First-principles data

Q: What does r2SCAN+rVV10 on r2SCAN geometries give for one impact of a neutral 25 eV Br atom on restructured variant of non-crystalline Si₃N₄ carrying both NH and F (normal incidence, aim point 0.1 Å from the highest-lying Si, line–atom distances 0.69 Å (F, 0.6 Å above top) and 0.10 Å (Si, 0.8 Å below top), 0 K slab) (remark: not checked against measurements; one trajectory, not a mean; a learned potential made the glass)?
A: The lasting energy change (of the relaxed slab holding the Br and whatever left it, at rest, over the untouched slab and the free projectile) is 4.04 eV.

Q: What does r2SCAN give for one impact of a neutral 25 eV Ar atom on Si(100)-(2×1), with one Cl on each dimer atom, after 6.8 exchanges per nm² of Cl for F (incident along the normal, on a line that passes 1.31 Å from Si 2.5 Å below the top and 0.63 Å from Si 3.8 Å below the top, slab at 0 K) (remark: not checked against measurements; not converged with the k-mesh; one trajectory, not a mean)?
A: The lasting energy change (of the relaxed slab holding the Ar and whatever left it, at rest, over the untouched slab and the free projectile) is 7.90 eV.

Task: estimate the PBEsol on r2SCAN geometries result for one impact of a neutral 35 eV Ar atom on bare amorphous InGaZnO4 (incident along the normal, on a line that passes 0.86 Å from O 2.0 Å below the top and 1.02 Å from Zn 2.0 Å below the top, slab at 0 K) (remark: not checked against measurements; one trajectory, not a mean; a learned potential made the glass).
Answer: lasting energy change (of the relaxed slab and whatever left it, at rest, over the untouched slab and the free projectile) 2.63 eV

Task: estimate the r2SCAN+rVV10 on r2SCAN geometries result for one impact of a neutral 25 eV Kr atom on amorphous SiO2 with 1.4 free OH per nm² (incident along the normal, aimed at a point 0.1 Å from the highest Si atom, on a line that passes 1.28 Å from O at the top and 1.96 Å from H 0.1 Å above the top, slab at 0 K) (remark: not checked against measurements; one trajectory, not a mean; a learned potential made the glass).
Answer: lasting energy change (of the relaxed slab and whatever left it, at rest, over the untouched slab and the free projectile) 3.44 eV

Task: estimate the PBEsol on r2SCAN geometries result for one impact of a neutral 50 eV Ar atom on Mo(110)-(2×1)-O, 0.5 ML O in threefold hollow sites (incident at 30° from the normal, on a line that passes 0.18 Å from Mo at the top and 1.82 Å from O 1.1 Å above the top, slab at 0 K) (remark: not checked against measurements; one trajectory, not a mean).
Answer: lasting energy change (of the relaxed slab and whatever left it, at rest, over the untouched slab and the free projectile) 0.34 eV

Task: estimate the PBEsol on r2SCAN geometries result for one impact of a neutral 25 eV Ne atom on fluorinated (1̄11) surface of monoclinic HfO₂ with 18.3 fluorine atoms per square nanometer (impinging along the normal, aimed 0.1 Å from the highest Hf, with the line 0.54 Å from an F atom 1.8 Å over the top and 0.10 Å from an Hf atom in the top level, surface at 0 K) (remark: not checked against measurements; one trajectory, not a mean).
Answer: lasting energy change (of the relaxed slab and whatever left it, at rest, over the untouched slab and the free projectile) 2.39 eV

Q: What does r2SCAN give for one impact of a neutral 25 eV Ar atom on clean (110)-oriented copper surface (perpendicular impact, aimed 1.25 Å laterally from a surface Cu atom at the very top and 1.01 Å from a deeper Cu atom 1.1 Å beneath the top, 0 K slab) (remark: not checked against measurements; one trajectory, not a mean)?
A: The lasting energy change (of the relaxed slab and whatever left it, at rest, over the untouched slab and the free projectile) is 0.85 eV.

Q: What does RPBE on r2SCAN geometries give for one impact of a neutral 35 eV Ar atom on WS₂ in the monolayer limit (along the surface normal, aimed 0.1 Å off the outermost atom (S), line of flight 0.10 Å from S at the top and 1.73 Å from W 1.6 Å down from the top, substrate at 0 K) (remark: not checked against measurements; one trajectory, not a mean)?
A: The lasting energy change (of the relaxed slab and whatever left it, at rest, over the untouched slab and the free projectile) is 10.21 eV.

Q: What does r2SCAN give for one impact of a neutral 5 eV O atom on MoS₂ in the monolayer limit (incident along the normal, aimed at a point 0.1 Å from the highest Mo atom, on a line that passes 1.77 Å from S at the top and 1.80 Å from S at the top, slab at 0 K) (remark: not checked against measurements; one trajectory, not a mean)?
A: The lasting energy change (of the relaxed slab holding the O and whatever left it, at rest, over the untouched slab and the free projectile) is -3.27 eV.

Task: estimate the RPBE on r2SCAN geometries result for one impact of a neutral 25 eV Ar atom on bare W(110) plus 14.2 F/nm² (incident along the normal, aimed at a point 0.1 Å from the middle of the widest gap between the top atoms, on a line that passes 1.92 Å from F 1.6 Å above the top and 1.74 Å from F 1.2 Å above the top, slab at 0 K) (remark: not checked against measurements; one trajectory, not a mean).
Answer: lasting energy change (of the relaxed slab and whatever left it, at rest, over the untouched slab and the free projectile) 0.51 eV

Q: What does PBEsol on r2SCAN geometries give for one impact of a neutral 25 eV Ar atom on initially bare TiN(100), after adding 8.4 O per nm² (normal incidence, b(O) = 1.91 Å and b(N) = 0.89 Å, with O 0.2 Å above and N 2.0 Å below the top, T_s = 0 K) (remark: not checked against measurements; one trajectory, not a mean)?
A: The lasting energy change (of the relaxed slab and whatever left it, at rest, over the untouched slab and the free projectile) is 2.58 eV.